[transition-state theory on optB88-vdW//r2SCAN+rVV10] a-HfO2 (6.7 OH/nm²), tetrakis(dimethylamido)hafnium adsorbed on a full inhibitor layer of octylphosphonic acid (bound by OctPO3H2 + OH* → PC8H17O3* + H* + H2O; 5.0 per nm²), supercell area 1.19 nm², p_gas = 10 Pa (remark: not checked against measurements; one patch of a glass that a learned potential made; the reference layer relaxed to a lower form; with estimated vibrations): log10(θ) at adsorption-desorption equilibrium for the intact molecule, 250 °C, reactions ignored = -8.1
[transition-state theory on r2SCAN+rVV10] bare (110) face of tungsten, H2 adsorbed on a full inhibitor layer of butyl(dimethylamino)dimethylsilane (bound by SiMe2(nBu)(NMe2) → SiC8H20N* + ½ H2; 2.0 per nm²), supercell area 1.48 nm², p_gas = 10 Pa (remark: this method missed its lab check on layers' densities and losses): log10(θ) at adsorption-desorption equilibrium for the intact molecule, 250 °C, reactions ignored = -6.2
[transition-state theory on optB88-vdW//r2SCAN+rVV10] bare (0001) face of ruthenium, H2 adsorbed on a full inhibitor layer of benzaldehyde (bound by benzaldehyde → C7H5O* + ½ H2; 2.5 per nm²), supercell area 1.57 nm², p_gas = 10 Pa (remark: r2SCAN+rVV10 missed its lab check on layers' densities and losses; includes a rearrangement of the surface): log10(θ) at adsorption-desorption equilibrium for the intact molecule, 250 °C, reactions ignored = -10.9
[transition-state theory on r2SCAN+rVV10] a-SiO2 (4.1 OH/nm²), Mo(CO)6 adsorbed on a full inhibitor layer of (dimethylamino)dimethyl(octyl)silane (bound by SiMe2(nOct)(NMe2) + H* → SiC10H23* + C2H7N; 2.8 per nm²), less one molecule per cell,, supercell area 1.45 nm², p_gas = 10 Pa (remark: not checked against measurements; a better pose may have been missed; one patch of a glass that a learned potential made; the reference layer relaxed to a lower form; the slab has a lower form; with estimated vibrations): log10(θ) at adsorption-desorption equilibrium for the intact molecule, 250 °C, reactions ignored = -8.4
[transition-state theory on rev-vdW-DF2//r2SCAN+rVV10] bare TiN(100), (cyclopentadienyl)tris(dimethylamido)zirconium adsorbed on a full inhibitor layer of butanethiol (bound by BuSH → C4H9S* + ½ H2; 5.6 per nm²), less one molecule per cell,, 1.78 nm² cell, gas at 10 Pa (remark: not checked against measurements; its electronic state is in doubt; the reference layer relaxed to a lower form; with estimated vibrations): log10(θ) at adsorption-desorption equilibrium for the intact molecule, 250 °C, reactions ignored = -10.8
[transition-state theory on r2SCAN+rVV10] bare (111) face of copper, dicarbonyl(cyclopentadienyl)cobalt adsorbed, supercell area 0.88 nm², p_gas = 10 Pa (remark: a structure isn't fully relaxed): log10(θ) at adsorption-desorption equilibrium for the intact molecule, 250 °C, reactions ignored = -1.2